We ran HSE06 hybrid DFT on the F_O defect in melt-quenched amorphous InGaZnO4 (quench rate: 3 K/ps) (original O coordination: 2 Zn at 2.02 and 2.10 Å, 2 In at 2.07 and 2.12 Å, electron chemical potential at the CBM, referred to half a molecule each of F2 and O2) (remark: a learned potential made the glass; not checked against measurements; one site in one model) and found that its E_f (q = +1) is -0.95 eV.
We ran a collision-limit estimate on ωB97M(2)//PBE0-D3(BJ) with Lindemann falloff on the gas-phase reaction cyclo[C(CH(CH3)2)CH2CH2CH(CH3)CH2CH] → cyclo[C(CH(CH3)2)CH2CH2CH(CH3)CHCH] + H (remark: not checked against measurements) and found that its log10 of an upper bound on the rate constant in s⁻¹ at 300 °C, in 100 Pa of N2 is -15.2.
We ran LAK on r2SCAN geometries on an In atom (neighbours O at 2.03, 2.13, 2.17 and 2.35 Å; nearest metal In at 3.00 Å; 2.27 Å from the defect) with the most spin in its sphere at an O vacancy (charge +1; the missing O was bonded to 2 In and 2 Zn; nearest metals In at 2.3 Å, In at 2.3 Å, Zn at 2.7 Å, Zn at 3.1 Å and In at 3.7 Å) in amorphous In-Ga-Zn-O (In:Ga:Zn = 2:1:2) (remark: not checked against measurements; a learned potential made the glass; it may ionize in a larger cell; the isotropic part lacks core polarization; this form is never the stable one in HSE06) and found that its a_iso(¹¹⁵In) is 3970 MHz, its principal value of A(¹¹⁵In) with the smallest magnitude is 3901 MHz, its second-strongest principal hyperfine coupling to the indium-115 nucleus is 3906 MHz and its A_max(¹¹⁵In) (hyperfine principal value of largest magnitude) is 4104 MHz.
When surface-bound CN on the (10-15) facet of ruthenium (periodic surface cell of 1.35 square nanometres) is calculated with r2SCAN+rVV10//rev-vdW-DF2, the mean formation energy per adsorbate at 0.7 per nm², referenced to CH4(g), NH3(g) and H2(g) is 0.92 eV, the mean formation energy per adsorbate at 3.0 per nm², referenced to CH4(g), NH3(g) and H2(g) is 1.13 eV, the mean formation energy per adsorbate at 5.9 per nm², referenced to CH4(g), NH3(g) and H2(g) is 1.50 eV, the mean formation energy per adsorbate at 7.4 per nm², referenced to CH4(g), NH3(g) and H2(g) is 1.69 eV and the mean formation energy per adsorbate at 8.9 per nm², referenced to CH4(g), NH3(g) and H2(g) is 1.92 eV.
We ran r2SCAN ΔSCF on r2SCAN+rVV10 geometries on a Si atom (bonded to N and 3 C) of intact adsorbed SiMe3(NMe2) on bare C54-TiSi2(001) (coverage 0.64 per nm²) (remark: not checked against measurements; the thin slab distorts; the surface is metastable, as it has a lower form; a bond of the surface opens) and found that its initial-state part of the Si 2p3/2 shift (relative to Si bonded to N and 3 C in gaseous SiMe3(NMe2), after adding the adsorbate-free surface's work function) is 1.26 eV.
When the gas-phase dissociation MoCp(OH) → MoCp + OH is calculated with CCSD(T)//ωB97X-D3(BJ) (remark: not checked against measurements; some of this molecule's thresholds have a large triples correction), the bond strength (BDE, 0 K) is 5.48 eV.
When the gas-phase dissociation InMe2(iPr)⁺ → InMe(iPr)⁺ + CH3 is calculated with ωB97M-V//ωB97X-D3(BJ) (remark: not checked against measurements), the energy change on dissociation at 0 K is 1.15 eV.
When the gas-phase reaction N2H4 → NH2NH + H is calculated with a collision-limit estimate on CCSD(T)//PBE0-D3(BJ) with Lindemann falloff (remark: not checked against measurements), the log10 of an upper bound on the rate constant in s⁻¹ at 300 °C, in 100 Pa of N2 is -17.1.
When the surface reaction SiCl3OC(CH3)(CHC(CH3)(O))(ads) → SiCl2OC(CH3)(CHC(CH3)(O))(ads) + Cl(ads) on IrSi(011) with Si termination (b < a < c setting) is calculated with harmonic transition-state theory on r2SCAN+rVV10//rev-vdW-DF2 (remark: the same calculation in rev-vdW-DF2 missed its lab check on barriers; a lower, chelated state may have been missed), the base-10 logarithm of the forward reaction rate constant in s⁻¹ at 200 °C is 3.3, the base-10 logarithm of the forward reaction rate constant in s⁻¹ at 300 °C is 4.9 and the base-10 logarithm of the forward reaction rate constant in s⁻¹ at 400 °C is 6.0.
We ran ωB97M-V//ωB97X-D3(BJ) on gaseous ZnH2 (name: zinc dihydride) and found that its change in cation energy upon geometry optimization from the neutral structure is -0.10 eV.
We ran harmonic transition-state theory on RPBE//rev-vdW-DF2 on the reaction Ti(NH2)CpCl3* → Ti(NH2)CpCl2* + Cl* on N/Ti-terminated TiN(100) and found that its base-10 logarithm of the forward reaction rate constant in s⁻¹ at 200 °C is 6.7, its base-10 logarithm of the forward reaction rate constant in s⁻¹ at 300 °C is 7.8, its base-10 logarithm of the forward reaction rate constant in s⁻¹ at 400 °C is 8.7 and its log10 of the reverse rate constant in s⁻¹ at 300 °C, per site at unit coverages is 10.3.
We ran r2SCAN+rVV10 on one HCl molecule in OSG network (SiCOH) of composition Si22C22O33H66 with as many CH3 groups as silicon atoms (single-cell bottleneck, center-to-nearest-atom distance 1.66 Å in the pristine glass, closest gas–glass approach 1.85 Å between H and H) (remark: not checked against measurements; the glass is a bond-switching model; a lower path may be missing) and found that its activation energy of permeability (peak of the lowest-barrier path across the glass, gas-phase reference) is 0.05 eV, its bottleneck energy of the easiest diffusion path through the glass, relative to the most stable site is 0.53 eV and its change in the permeation barrier due to zero-point motion is 0.03 eV.